At the r2SCAN meta-GGA level, a Mo dopant on a Nb site in Nb-Au compound NbAu [Cmme] (1 in 16) shows a substitution energy of 0.48 eV.